First-principles data

compound, space group, method, remark, ΔHf [eV per atom]
Hf2InAlC, P4/mmm, vdW-DF-cx, doubtful: it includes the strain energy of another functional's geometry, -0.30
Ba2Ag5BiSe5S, Cm, rev-vdW-DF2, doubtful: it includes the strain energy of another functional's geometry, -0.73